First-principles data

Within BLYP, Al3Pd2Sc3Si (space group P-62m) is found to have a DOS near EF (about ±0.2 eV) of 0.441 states/eV per atom. Within GGA-PBEsol, a (110)-oriented surface of ZnLa2Ca (space group P4mm) (5.2 Å film) is found to have an E_vac − EF of 2.93 eV.